Computed values

1. Ti2TaRuAl4 (Pmm2), Mo substituting for Ta, 1 in 4: DFT (r2SCAN) density of states within about 0.4 eV of the Fermi energy 0.624 states/eV per atom
2. Sn₃Te₄ (R-3m), neutral native tellurium interstitial, supercell size: 28 atoms: rVV10 density of states within about 0.4 eV of the Fermi energy 0.467 states/eV per atom
3. Ti₂CGe (R-3m), substitutional molybdenum on the titanium site, on 1 of 14 sublattice sites: hybrid DFT (HSE06) density of states within about 0.4 eV of the Fermi energy 0.405 states/eV per atom
4. Ti4Zn (I4/mmm): MS-PBEl density of states within about 0.4 eV of the Fermi energy 1.175 states/eV per atom
5. Sr₄Rh₂Au₂CN (I4/mmm): GAM density of states within about 0.4 eV of the Fermi energy 0.349 states/eV per atom, highest Gamma-point phonon wavenumber of the calculated cell 818.5 cm^-1, formation energy referenced to the P4/mmm phases of Sr₂RhAuN and Sr₂RhAuC -38.57 meV atom⁻¹
6. K₃Cu₂O₄ (Cmcm), neutral interstitial hydrogen atom, supercell size: 36 atoms: DFT (PBEsol) density of states within about 0.4 eV of the Fermi energy 0.292 states/eV per atom, spin polarization near the Fermi level 36.95 %, net spin magnetization integrated over the cell 2.951 Bohr magnetons, maximum local spin moment 0.311 Bohr magnetons
7. Pt₅AlSn (P4/mmm): SG4 density of states within about 0.4 eV of the Fermi energy 0.512 states/eV per atom
8. IrCoNi₄Al₆ (I4mm), neutral cobalt antisite on the nickel site (site 1 of 4), supercell size: 24 atoms: DFT (r2SCAN) density of states within about 0.4 eV of the Fermi energy 0.392 states/eV per atom, spin polarization near the Fermi level -4.06 %, net spin magnetization integrated over the cell 3.37 Bohr magnetons, maximum local spin moment 0.956 Bohr magnetons
9. Ag₅BiTe₆ (C2/m): SCAN+rVV10 density of states within about 0.4 eV of the Fermi energy 0.522 states/eV per atom
10. Ag2CuInS4 (I-4), neutral Li interstitial, 32-atom cell: r²SCAN-L density of states within about 0.4 eV of the Fermi energy 0.617 states/eV per atom
11. NbCr₃C₄ (Pm-3m): DFT (r2SCAN) density of states within about 0.4 eV of the Fermi energy 0.496 states/eV per atom, spin polarization near the Fermi level 78.62 %, maximum local spin moment 2.197 Bohr magnetons
12. ScHfTi₂Sb₂ (I4mm): DFT (LDA) density of states within about 0.4 eV of the Fermi energy 0.876 states/eV per atom
13. HfZr3Al2C2 (P3m1), neutral Al interstitial, 32-atom cell: DFT (PBEsol) density of states within about 0.4 eV of the Fermi energy 0.332 states/eV per atom
14. Pd₃Al (P4/mbm): HSEsol density of states within about 0.4 eV of the Fermi energy 0.327 states/eV per atom
15. Nb5Mo3 (P4/mmm): DFT (PBEsol) density of states within about 0.4 eV of the Fermi energy 0.859 states/eV per atom
16. Ba₂Zn₃In₂ (C2/m), neutral native zinc interstitial, supercell size: 28 atoms: DFT (PBEsol) density of states within about 0.4 eV of the Fermi energy 0.669 states/eV per atom
17. NpH2 (Fm-3m), Ti substituting for Np, 1 in 8: DFT (PBEsol) (remark: not the ground state) density of states within about 0.4 eV of the Fermi energy 1.303 states/eV per atom, spin polarization near the Fermi level 74.52 %, net spin magnetization integrated over the cell 26.65 Bohr magnetons, maximum local spin moment 2.857 Bohr magnetons
18. Na₃B₂₀ (P2/m), substitutional fluorine on the boron site (site 2 of 6), on 1 of 40 sublattice sites: r²SCAN+rVV10 density of states within about 0.4 eV of the Fermi energy 0.081 states/eV per atom
19. NaLiTiCrSe₄ (P2/m): WC density of states within about 0.4 eV of the Fermi energy 0.393 states/eV per atom, spin polarization near the Fermi level 88.21 %, maximum local spin moment 3.311 Bohr magnetons
20. Ta₅NbW₆ (Immm): DFT (PBEsol) density of states within about 0.4 eV of the Fermi energy 0.724 states/eV per atom, modulus of rigidity (Hill average) 78.96 GPa, Young's modulus E in the Hill approximation 215.1 GPa, Poisson's ratio (Voigt–Reuss–Hill average) 0.362, speed of sound (longitudinal, polycrystalline) 4.557 km/s, polycrystalline shear wave velocity 2.117 km/s
21. Ta₈Mo (I4/mmm): DFT (r2SCAN) density of states within about 0.4 eV of the Fermi energy 1.205 states/eV per atom
22. RhCo₂Ni (P4mm), neutral rhodium-site vacancy, supercell size: 32 atoms: DFT (PBEsol) density of states within about 0.4 eV of the Fermi energy 1.311 states/eV per atom, spin polarization near the Fermi level -35.13 %, net spin magnetization integrated over the cell 36.51 Bohr magnetons, maximum local spin moment 1.825 Bohr magnetons
23. SrMg₂Cu₂Sn₂ (R-3m), substitutional silver on the magnesium site, on 1 of 8 sublattice sites: DFT (r2SCAN) density of states within about 0.4 eV of the Fermi energy 0.214 states/eV per atom
24. Pt₃Al (I4/mcm), substitutional palladium on the platinum site (site 1 of 2), on 1 of 24 sublattice sites: DFT (r2SCAN) density of states within about 0.4 eV of the Fermi energy 0.487 states/eV per atom
25. manganese(II) nitride (I4/mmm), substitutional selenium on the nitrogen site, on 1 of 16 sublattice sites: DFT (PBEsol) density of states within about 0.4 eV of the Fermi energy 0.673 states/eV per atom, spin polarization near the Fermi level -4.24 %, net spin magnetization integrated over the cell 2.54 Bohr magnetons
26. Hf₄GaSnN₂ (P-6m2), substitutional zirconium on the hafnium site (site 2 of 2), on 1 of 16 sublattice sites: DFT (PBEsol) (remark: doubtful) density of states within about 0.4 eV of the Fermi energy 0.353 states/eV per atom
27. Zr2S (P-3m1), Te substituting for S, 1 in 9: DFT (LDA) density of states within about 0.4 eV of the Fermi energy 0.539 states/eV per atom
28. Ba2Pt3 (C2/c), neutral Pt interstitial, 30-atom cell: DFT (PBEsol) density of states within about 0.4 eV of the Fermi energy 0.359 states/eV per atom
29. Ca₆Cu₂N₄SO (I4/mmm): DFT (PBEsol) density of states within about 0.4 eV of the Fermi energy 0.464 states/eV per atom, modulus of rigidity (Hill average) 46.66 GPa, Young's modulus E in the Hill approximation 118.3 GPa, highest Gamma-point phonon wavenumber of the calculated cell 681.7 cm^-1, formation energy referenced to the P4/mmm phases of Ca₃CuN₂O and Ca₃CuN₂S 22.51 meV atom⁻¹, Poisson's ratio (Voigt–Reuss–Hill average) 0.268
30. Sc₃ZnO (P6₃/m), substitutional fluorine on the oxygen site, on 1 of 6 sublattice sites: hybrid DFT (HSE06) density of states within about 0.4 eV of the Fermi energy 0.723 states/eV per atom
31. MgPt₂ (I4₁/amd), substitutional zinc on the magnesium site, on 1 of 8 sublattice sites: DFT (PBEsol) density of states within about 0.4 eV of the Fermi energy 0.481 states/eV per atom
32. NbPtGe (P-6m2), neutral germanium antisite on the niobium site, supercell size: 36 atoms: DFT (LDA) density of states within about 0.4 eV of the Fermi energy 0.616 states/eV per atom